the triclinic Ca₃Ga₃N₅(101̄) surface (P1̄) was studied in r2SCAN+rVV10, where its electron affinity χ from a semilocal functional equals 1.22 eV and its IE (semilocal DFT) equals 3.47 eV.
the monoclinic Zn(NO₃)₂·2H₂O(100) surface (P2₁/c) was studied in r2SCAN+rVV10, where its electron affinity χ from a semilocal functional equals 4.05 eV and its IE (semilocal DFT) equals 7.93 eV.
the monoclinic ordered CuGaSe₀.₅S₁.₅(111̄) surface (C2) was studied in r2SCAN+rVV10, where its electron affinity χ from a semilocal functional equals 4.05 eV and its IE (semilocal DFT) equals 5.28 eV.
the 3C-SiC(110) surface (F4̄3m) was studied in r2SCAN+rVV10, where its electron affinity χ from a semilocal functional equals 4.56 eV and its IE (semilocal DFT) equals 6.23 eV. Experiment gives SiC (cubic, F-43m) an electron affinity of 4 eV (300 K, electron photoemission) and an ionisation energy of 7 eV (photoemission threshold).
Within r2SCAN+rVV10, the triclinic Dy₂Te₄SO₁₄(010) surface (P1̄) (remark: 4f levels left out) is found to have an electron affinity χ from a semilocal functional of 3.63 eV and an IE (semilocal DFT) of 7.63 eV.
Within r2SCAN+rVV10, the (100) surface of K3AsSe3 (P213) (remark: about 0.7 eV more on a face of like energy) is found to have an electron affinity χ from a semilocal functional of 1.82 eV and an IE (semilocal DFT) of 4.24 eV.
Within r2SCAN+rVV10, the rhombohedral ZnTeF₆(112̄0) surface (R3̄) is found to have an electron affinity χ from a semilocal functional of 3.63 eV and an IE (semilocal DFT) of 7.58 eV.
Within r2SCAN+rVV10, the (100) surface of CuCdF4 (I4/mcm) is found to have an electron affinity χ from a semilocal functional of 6.02 eV and an IE (semilocal DFT) of 8.13 eV.
the cubic KSrDyWO₆(100) surface (F4̄3m) was studied in r2SCAN+rVV10 (remark: the crystal distorts in a learned potential; 4f levels left out), where its electron affinity χ from a semilocal functional equals 1.58 eV and its IE (semilocal DFT) equals 4.55 eV.
The (100) surface of Sc2GeTe4 (C2/m) was studied in r2SCAN+rVV10, where its electron affinity χ from a semilocal functional equals 4.47 eV and its IE (semilocal DFT) equals 4.86 eV.
the tetragonal Cu₂MgGeTe₄(001) surface (I4̄2m) was studied in r2SCAN, where its electron affinity χ from a semilocal functional equals 4.32 eV and its IE (semilocal DFT) equals 4.77 eV.
the α-LiGaO₂(101̄4) surface (R3̄m) was studied in r2SCAN+rVV10, where its electron affinity χ from a semilocal functional equals 1.36 eV and its IE (semilocal DFT) equals 6.50 eV.
the monoclinic NaAlTe₃(100) surface (P2₁/c) was studied in r2SCAN+rVV10, where its electron affinity χ from a semilocal functional equals 3.96 eV and its IE (semilocal DFT) equals 5.13 eV.
Within r2SCAN+rVV10, the (0001) surface of Mg2P2Se6 (R-3) is found to have an electron affinity χ from a semilocal functional of 3.84 eV and an IE (semilocal DFT) of 6.29 eV.
The (100) face of hafnon (HfSiO₄) was studied in r2SCAN, where its electron affinity χ from a semilocal functional equals 2.32 eV and its IE (semilocal DFT) equals 8.32 eV.
The (110) face of diopside (CaMgSi₂O₆) was studied in r2SCAN, where its electron affinity χ from a semilocal functional equals 1.78 eV and its IE (semilocal DFT) equals 7.69 eV.
the orthorhombic BaIn₂Te₄(011) surface (Cccm) was studied in r2SCAN+rVV10, where its electron affinity χ from a semilocal functional equals 4.44 eV and its IE (semilocal DFT) equals 5.64 eV.
the rhombohedral La₆WO₁₂(0001) surface (R3̄) was studied in r2SCAN+rVV10, where its electron affinity χ from a semilocal functional equals 2.22 eV and its IE (semilocal DFT) equals 5.77 eV.
The (010) surface of ZrVO4 (P2/c) was studied in r2SCAN+rVV10 (remark: about 0.5 eV less on a face of like energy), where its electron affinity χ from a semilocal functional equals 5.46 eV and its IE (semilocal DFT) equals 5.73 eV.
Within r2SCAN+rVV10, the (001) face of triclinic Hg₂CdO₂(SO₄) (P1̄) is found to have an electron affinity χ from a semilocal functional of 4.62 eV and an IE (semilocal DFT) of 6.48 eV.
the orthorhombic Zn₂NCl(110) surface (Pna2₁) was studied in r2SCAN+rVV10 (remark: from the mean of two faces 0.9 eV apart), where its electron affinity χ from a semilocal functional equals 4.07 eV and its IE (semilocal DFT) equals 6.57 eV.
the tetragonal Ga₂SiTe(110) surface (I4̄2d) was studied in r2SCAN+rVV10, where its electron affinity χ from a semilocal functional equals 3.88 eV and its IE (semilocal DFT) equals 4.92 eV.
Within r2SCAN+rVV10, the (110) surface of MgCd3S4 (P-43m) is found to have an electron affinity χ from a semilocal functional of 4.40 eV and an IE (semilocal DFT) of 6.50 eV.
The (010) surface of CsLuCdTe3 (Cmcm) was studied in r2SCAN+rVV10, where its electron affinity χ from a semilocal functional equals 0.89 eV and its IE (semilocal DFT) equals 2.70 eV.
Within r2SCAN, the rhombohedral Cu₃TaTeS₃(101̄1) surface (R3m) is found to have an electron affinity χ from a semilocal functional of 2.80 eV and an IE (semilocal DFT) of 4.60 eV.
Within r2SCAN+rVV10, the MoO₃-II(001) surface (P2₁/m) is found to have an electron affinity χ from a semilocal functional of 6.56 eV and an IE (semilocal DFT) of 8.89 eV. As measured, MoO3 (Pnma) has an electron affinity of 6.4 eV and an ionisation energy of 9.5 eV.
Within r2SCAN+rVV10, the monoclinic Y₂IrO₆(102̄) surface (P2₁/c) is found to have an electron affinity χ from a semilocal functional of 5.95 eV and an IE (semilocal DFT) of 6.58 eV.
The (110) surface of Cu2InGaTe4 (I-4) was studied in r2SCAN+rVV10, where its electron affinity χ from a semilocal functional equals 4.15 eV and its IE (semilocal DFT) equals 4.79 eV.
Within r2SCAN+rVV10, the (001) face of breyite (CaSiO₃) is found to have an electron affinity χ from a semilocal functional of 1.04 eV and an IE (semilocal DFT) of 6.57 eV.
the rhombohedral CdAl₄Sb₄S(112̄0) surface (R3m) was studied in r2SCAN+rVV10, where its electron affinity χ from a semilocal functional equals 4.07 eV and its IE (semilocal DFT) equals 5.05 eV.
Within r2SCAN+rVV10, the (001) surface of HgAu2SnTe2Se2 (C2) is found to have an electron affinity χ from a semilocal functional of 4.24 eV and an IE (semilocal DFT) of 5.38 eV.
the triclinic Bi₄Ta₂O₁₁(001) surface (P1̄) was studied in r2SCAN (remark: about 1.2 eV less on a face of like energy), where its electron affinity χ from a semilocal functional equals 3.61 eV and its IE (semilocal DFT) equals 6.98 eV.